First-principles data

Q: What does r2SCAN+rVV10 give for the neutral Se vacancy (V(Se)) in rhombohedral Bi1 Rb1 Se2 (R-3m) (Se-rich growth conditions)?
A: The defect formation enthalpy ΔH_f is 2.56 eV.

Q: What does r2SCAN+rVV10 give for the neutral Zn vacancy (V(Zn)) in rhombohedral Be3 Te4 Zn1 (R3m) (Zn-rich growth conditions)?
A: The defect formation enthalpy ΔH_f is 1.85 eV.

Task: estimate the r2SCAN+rVV10 result for a neutral Te vacancy in Ba4Sb2Te (Pnma) (Te-rich).
Answer: defect formation enthalpy ΔH_f 4.65 eV

Q: What does r2SCAN+rVV10 give for the neutral Se vacancy (V(Se)) in orthorhombic Cd1 Lu2 Se4 (Pnma) (Se-rich growth conditions)?
A: The defect formation enthalpy ΔH_f is 3.37 eV.

Task: estimate the r2SCAN+rVV10 result for a neutral Se vacancy in CsTaMoSe2S2 (Pmm2) (Se-rich).
Answer: defect formation enthalpy ΔH_f 3.45 eV

Task: estimate the r2SCAN result for the neutral Si vacancy (V(Si)) in triclinic Gd8 O19 Si4 (P1) (Si-rich growth conditions).
Answer: defect formation enthalpy ΔH_f 0.37 eV

Task: estimate the r2SCAN result for the neutral N vacancy (V(N)) in orthorhombic zinc silicon nitride (N-rich growth conditions).
Answer: defect formation enthalpy ΔH_f 5.37 eV

Task: estimate the r2SCAN result for the neutral N vacancy (V(N)) in trigonal Ca1 Hf6 Li18 Mg2 N24 Zr6 (P-3m1) (N-rich growth conditions).
Answer: defect formation enthalpy ΔH_f 3.79 eV

Q: What does r2SCAN give for a neutral Al vacancy in W2AlB2 (Pmmn) (Al-rich)?
A: The defect formation enthalpy ΔH_f is 0.39 eV.

Q: What does r2SCAN give for the neutral O vacancy (V(O)) in hexagonal Ac1 In1 O3 (P63cm) (O-rich growth conditions)?
A: The defect formation enthalpy ΔH_f is 3.93 eV.

Task: estimate the r2SCAN result for the neutral O vacancy (V(O)) in cubic ruthenium(IV) oxide (RuO2) (Pa-3) (O-rich growth conditions).
Answer: defect formation enthalpy ΔH_f 3.77 eV

Q: What does r2SCAN+rVV10 give for the neutral O vacancy (V(O)) in orthorhombic Mn1 O8 Sn3 (Pmmm) (O-rich growth conditions)?
A: The defect formation enthalpy ΔH_f is 1.82 eV.